According to MACE-MPA-0 (machine-learned potential), PtZrSi (space group Pnma) (+1.8% shear deformation between [001] and [010]) has a lowest optical phonon at the zone centre (negative if imaginary) of 81.76 cm⁻¹. At the r2SCAN level, a two-dimensional (2D) nanosheet of MoTe2 (uniaxial strain of -1.6% in the sheet plane, transverse to the shortest primitive vector) shows a lowest optical phonon at the zone centre (negative if imaginary) of 117.5 cm⁻¹. At the Stillinger-Weber (force field) level, Zn2HgSeTe2 (space group I-4m2) shows a lowest optical phonon at the zone centre (negative if imaginary) of 58.96 cm⁻¹. According to PBEsol, MgZnO2 (space group P3m1) (+1.5% uniaxial strain along [11-20]) has a lowest optical phonon at the zone centre (negative if imaginary) of 130.3 cm⁻¹, a mean electronic relative permittivity of 3.817 and a long-wavelength refractive index (mean over directions) of 1.954. At the LDA level, LiH (space group Fm-3m) (+3% [110] uniaxial strain) shows a lowest optical phonon at the zone centre (negative if imaginary) of 599.7 cm⁻¹. At the PBEsol level, ordered InGa0.5Al0.5O3 (space group P-6m2) (+1.5% [0001] uniaxial strain) shows a lowest optical phonon at the zone centre (negative if imaginary) of 85.34 cm⁻¹, a mean electronic relative permittivity of 4.255, a long-wavelength refractive index (mean over directions) of 2.063 and a birefringence (extraordinary less ordinary index) of -0.017. At the r2SCAN level, ordered Sn0.5Si0.5O2 (space group Cmmm) (-3% isotropic strain within the (001) plane) shows a lowest optical phonon at the zone centre (negative if imaginary) of 127.3 cm⁻¹ and a mean electronic relative permittivity of 3.684. According to PET-MAD-S 1.6 (machine-learned potential), LiAsSe2 (space group C2/m) (started as C2/m) has a lowest optical phonon at the zone centre (negative if imaginary) of 54.65 cm⁻¹. At the PBEsol level, WTi (space group Cmmm) (+1.2% shear deformation between [010] and [100]) shows a lowest optical phonon at the zone centre (negative if imaginary) of 153.5 cm⁻¹. At the PET-MAD-S 1.6 (machine-learned potential) level, Cs2WF4Cl2 (space group P4/mmm) (remark: doubtful: it relaxed to a cell whose proportions differ from the given one's by over 8%) shows a lowest optical phonon at the zone centre (negative if imaginary) of 36.46 cm⁻¹. At the PBEsol level, ordered Sc0.5In0.5N (space group C2/m) (+2.25% shear deformation between [001] and [010]) shows a lowest optical phonon at the zone centre (negative if imaginary) of 122.7 cm⁻¹ and a mean electronic relative permittivity of 9.582. At the MACE-MPA-0 (machine-learned potential) level, Li2Na2OTe (space group R-3m) shows a lowest optical phonon at the zone centre (negative if imaginary) of -242.5 cm⁻¹. According to CHGNet 0.3.0+D3(BJ) (machine-learned potential), MoSSe (space group P-6m2) has a lowest optical phonon at the zone centre (negative if imaginary) of 21.40 cm⁻¹. At the PET-OMAD-S (machine-learned potential) level, SnCd2S2Se (space group P3m1) shows a lowest optical phonon at the zone centre (negative if imaginary) of 40.39 cm⁻¹. At the rev-vdW-DF2 level, GaN (space group P-6m2) shows a lowest optical phonon at the zone centre (negative if imaginary) of -83.35 cm⁻¹. According to MACE-MPA-0 (machine-learned potential), PdNi3Si4 (space group Pm) has a lowest optical phonon at the zone centre (negative if imaginary) of 117.2 cm⁻¹. According to rigid-ion Morse (force field), tetragonal ZrO2 (remark: doubtful: the result may have an error that comes from the set-up or the analysis) has a lowest optical phonon at the zone centre (negative if imaginary) of 211.1 cm⁻¹. According to PBEsol, ordered Ti0.5Hf0.5O2 (space group F-43m) has a lowest optical phonon at the zone centre (negative if imaginary) of 42.08 cm⁻¹ and a mean electronic relative permittivity of 2.711. According to MACE-MPA-0 (machine-learned potential), Fe3Co5 (space group Pm) (remark: doubtful) has a lowest optical phonon at the zone centre (negative if imaginary) of 49.79 cm⁻¹. According to PBE, AlGa2P2Sb (space group P3m1) has a lowest optical phonon at the zone centre (negative if imaginary) of 54.33 cm⁻¹. At the LDA level, ordered Si0.5Ge0.25Sn0.25 (space group P-4m2) (+2% isotropic strain within the (001) plane) shows a lowest optical phonon at the zone centre (negative if imaginary) of 75.64 cm⁻¹. According to PET-OMat-S (machine-learned potential), ordered CdS0.5Se0.5 (space group R3m) has a lowest optical phonon at the zone centre (negative if imaginary) of 38.01 cm⁻¹. According to PBE, ordered CdSe0.5Te0.5 (space group P3m1) (-1.5% isotropic strain within the (0001) plane) has a lowest optical phonon at the zone centre (negative if imaginary) of 24.86 cm⁻¹. At the PET-OMat-S+D3(BJ) (machine-learned potential) level, ordered AlP0.2As0.8 (space group I-4) (-1.5% isotropic strain within the (001) plane) shows a lowest optical phonon at the zone centre (negative if imaginary) of 110.0 cm⁻¹.